Crystal; Space group; Case; Functional; Result; experiment
Al₈Te₄SeS₃; -; 2D slab; DFT (PBEsol); conduction-band effective mass 0.45 m_e; -
rock-salt NbC; -; (001)-oriented surface, 17.9 Å thick film; DFT (PBE); work function Φ 3.68 eV; NbC (Fm-3m): work function = 4.02 eV (298 K)
SiC; P3m1; substitutional B on the C site (site 2 of 5), substituted fraction x = 1/20; DFT (PBEsol); ΔE_sub 2.10 eV; -
ordered Sb₂Se₀.₅Te₂.₅; C2/m; -; HSEsol; theoretical electronic band gap 0.18 eV; -
rhombohedral LaFeO3; R-3c; -; HSEsol; magnetization M 1.00 μB per atom; LaFeO3 (orthorhombic perovskite, Pnma): saturation moment per atom = 0.0088 μB (single crystal, in a saturating field, weak ferromagnetic moment of canted antiferromagnet, bulk)
TiTaGe2; Amm2; (010) surface, 6.0 Å film; DFT (r2SCAN); density of states within about 0.2 eV of the Fermi energy 0.810 states/eV per atom; -
TaNbCN; Pmm2; -; DFT (PBEsol); mean atomic volume 10.8 Å³ per atom; -
ZrS₂; -; 2D slab; DFT (PBE); theoretical electronic band gap 1.19 eV; -